Simulation summary

With r2SCAN (Psi4), we obtain for H<sub>3</sub>Si–SiH<sub>2</sub>OH bond insertion by AlF a reaction energy of -65.35 kJ/mol and a singlet-triplet gap of the attacker of 283.76 kJ/mol.
With OrbMol (a learned potential, on PBE0 structures), we obtain for H<sub>3</sub>Si–SiH<sub>2</sub>OH bond insertion by Al(OH) a reaction energy of -51.29 kJ/mol and a singlet-triplet gap of the attacker of 97.76 kJ/mol.